Sc2PoS2 (No. 71) was studied in hybrid DFT (HSE06), where its computed E_g equals 1.05 eV.
Within hybrid DFT (HSE06), AlIrO3 (P63/mmc) is found to have a computed E_g of 3.94 eV.